First-principles data

* amorphous InGaZnO4 of low density (5.24 g/cm³), In atom (bonded to 5 O at 2.05 to 2.19 Å), defect-free, quenched sample 4: r²SCAN (remark: such values missed their lab check, which had only other elements; a learned potential made the glass) C_Q (e²qQ/h) of ¹¹⁵In 167 MHz, asymmetry η$_Q$ of the quadrupole coupling tensor 0.88